First-principles data

[rev-vdW-DF2] At2 Pb1, 2D sheet, bilayer, 180° twist, At on top of At: electron affinity = 4.09 eV
[LDA] silicon disulfide, 2D sheet, parallel-stacked bilayer with S directly above non-interfacial S: electron affinity = 5.28 eV
[HSE06+D3] H1 Se2 V1, 2D sheet, bilayer, 180° twist, Se on top of Se: electron affinity = 4.05 eV
[rVV10] Mg2Ga2S5, sheet: electron affinity = 4.48 eV